Calculations on a Cl atom (bonded to Cl, and to Ti of the surface) of intact adsorbed Cl2 on bare TiO₂ anatase (101) surface (adsorption density 0.86 nm⁻²) with r²SCAN ΔSCF on r²SCAN+rVV10 geometries (remark: not checked against measurements) yield a ΔBE_initial(Cl 2p3/2) vs Cl bonded to Cl in gas-phase Cl₂ of 0.94 eV.